defect chalcopyrite zinc aluminum telluride was studied in r2SCAN shifted to the HSE06 gap+SOC, where its static refractive index n(0) equals 2.71, its electronic dielectric constant equals 7.37, its optical constant n at 589 nm equals 2.99, its optical anisotropy Δn in the long-wavelength limit equals 0.003, its optical birefringence at 589 nm equals 0.011 and its direct absorption edge (α = 1 μm⁻¹) equals 2.45 eV.

PaPoO in P4/nmm was studied in DFT-HSE06, where its computed minimum vertical gap between the valence and conduction bands equals 0.33 eV.

Within DFT-r2SCAN, La3Pd2B2N3 in I4/mmm is found to have a lightness (L*) of 55, a color coordinate a* of 4, a color parameter b* of -6 and a CIELAB chroma of 7.

HgI2Cl in P1 was studied in r2SCAN+rVV10 shifted to the HSE06 gap, where its n at 589 nm along the indicatrix axis 19° from the crystallographic c axis equals 1.99, its refractive index at 589 nm in a direction 36° from the b axis equals 2.37 and its index of refraction at 46° to the a-axis for a wavelength of 589 nm equals 3.11.

Within DFT-r2SCAN, La5Pt2As in I4/mcm is found to have a DOS at the Fermi level (SOC included) of 0.66 per eV per atom.

Within DFT-r2SCAN, La3ScP5 in P6_3/mcm is found to have a mean Bader charge on lanthanum atoms of 1.65 e, a mean Bader charge on scandium atoms of 1.60 e and a mean Bader charge on phosphorus atoms of -1.31 e.

Mg3Al2N4 in C2/c was studied in DFT-r2SCAN, where its stiffness matrix element C44 equals 127 GPa, its stiffness matrix element C55 equals 121 GPa, its stiffness matrix element C66 equals 137 GPa, its stiffness matrix element C15 equals 10.9 GPa, its stiffness matrix element C25 equals -35.1 GPa and its stiffness matrix element C35 equals 6.9 GPa.

Within r2SCAN+rVV10 shifted to the HSE06 gap, Sr2Se3 in C2/c is found to have a computed absorption onset relative to the band gap of 0.10 eV, a direct absorption edge (α = 10 μm⁻¹) of 2.62 eV, a coefficient of direct absorption for 589 nm light of 0.00 per μm and a limiting efficiency of a 0.5-micrometre-thick solar cell based on the direct absorption spectrum of 10.4 %.

Within r2SCAN+SOC, CaAcSnN3 in Pmmn is found to have a spin splitting of the valence band of 0.00 meV, a spin-splitting parameter α of the valence band of 0.00 eV Å, a conduction band spin-splitting energy of 0.00 meV and a conduction-band spin-splitting coefficient α of 0.00 eV Å.

C14H14MnN10 in P-1 was studied in r2SCAN+rVV10, where its stiffness matrix element C24 equals -1.7 GPa, its stiffness matrix element C25 equals -0.2 GPa, its stiffness matrix element C26 equals 1.3 GPa, its stiffness matrix element C34 equals -2.0 GPa, its stiffness matrix element C35 equals 6.0 GPa and its stiffness matrix element C36 equals -2.9 GPa.

Within DFT-r2SCAN, CrRuP in Pnma is found to have a compression modulus of 189 GPa.

Within DFT-r2SCAN, YPd7P2 in I4/mmm is found to have an absorptive part of the interband relative permittivity at 3 eV of 13 and an absorptive part of the interband relative permittivity at 5 eV of 9.1.

YCuAg in P21/c was studied in DFT-r2SCAN, where its mean Bader charge on yttrium atoms equals 1.65 e, its mean Bader charge on copper atoms equals -0.80 e and its mean Bader charge on silver atoms equals -0.85 e.

Within DFT-r2SCAN, La2FeRhSi2 in P-4m2 is found to have a (ρλ)_max (worst transport axis) of 36.3 ×10⁻¹⁶ Ω m².

Within r2SCAN+rVV10, RbK5O2Cl2 in Amm2 is found to have an electron density-of-states effective mass of 0.43 m_0, an effective density of states at the conduction band edge at room temperature of 7e+18 per cm³, an energy separation between the two lowest conduction bands of 1.78 eV, a hole effective mass of 1.9 m_0, a hole density-of-states effective mass of 3.8 m_0 and an effective density of states at the valence band edge at room temperature of 1.8e+20 per cm³.

Co(VO)2(PO4)2 in P21/c was studied in r2SCAN+U shifted to the HSE06 gap, where its static refractive index n(0) equals 1.91, its electronic dielectric constant equals 3.65, its optical constant n at 589 nm equals 1.96, its optical anisotropy Δn in the long-wavelength limit equals 0.223, its optical birefringence at 589 nm equals 0.251 and its νd equals 26.